DFT-LDA run on V-Ta-Ir compound V₂TaIr in P4₂/mmc, tetragonal finished: D(E) averaged from about 0.2 eV below to about 0.2 eV above EF = 0.741 states/eV per atom
HISS run on scandium rhodium boride (Sc₂Rh₆B) in Fm3̄m, cubic, on the lattice of Ti2Rh6B finished: D(E) averaged from about 0.2 eV below to about 0.2 eV above EF = 0.406 states/eV per atom
SOGGA11 run on Ga₅P₃Sb₂ in Imm2, orthorhombic finished: D(E) averaged from about 0.2 eV below to about 0.2 eV above EF = 0.028 states/eV per atom
DFT-LDA run on V-Fe compound V₂Fe in P3̄m1, trigonal, on the lattice of V2Ru finished: D(E) averaged from about 0.2 eV below to about 0.2 eV above EF = 0.777 states/eV per atom